Formula, Symmetry, Method, net magnetic moment μ [μB/atom]
Sc8As4S3, C2/m, r2SCAN, 0.00
Ti2SnC MAX phase, -, r2SCAN, 0.00